Calculated properties

Formula  Space group  System  Functional  Remark  Substitution energy [eV]
cubic Sr2TiRuO6  Fm-3m, cubic  La replacing Sr (La_Sr), substituted fraction x = 1/8  r2SCAN+rVV10  doubtful: it includes the strain energy of another functional's geometry  -1.8
tetragonal In2Ga2AlAs5  I-4m2, tetragonal  Pb replacing In (Pb_In), substituted fraction x = 1/6  DFT (LDA)  doubtful: it includes the strain energy of another functional's geometry  1.4
orthorhombic La4RuCu3  Pmm2, orthorhombic  Au replacing Cu (Au_Cu) (next to 7 La and 2 Ru), substituted fraction x = 1/12  vdW-DF3-opt1  doubtful: it includes the strain energy of another functional's geometry  -1.2
cubic Mn3Ge  Pm-3m, cubic  Au replacing Ge (Au_Ge), substituted fraction x = 1/8  PET-OMat-S (machine-learned potential)  -  1.5
Ti2Al2Hf2C5  R-3m  Si substituting for C (5-fold site), 1 in 15  DFT-HSE06  doubtful: the cells may differ in a second way, such as a distortion that only some of them made, so their differences needn't come from the stated change  1.8
fergusonite LuNbO4  -  Mn replacing Nb (Mn_Nb), substituted fraction x = 1/4  DFT-HSE06  doubtful: two programs disagree under PBEsol  6.5
monoclinic Cu2B2S3Se  C2, monoclinic  As replacing S (As_S) (site 2 of 2), substituted fraction x = 1/12  DFT (LDA)  doubtful: it includes the strain energy of another functional's geometry  2.0
Rh2O3(II)-type Fe2O3  Pbcn  Zn substituting for Fe, 1 in 16  BEEF-vdW  doubtful: it includes the strain energy of another functional's geometry  -0.7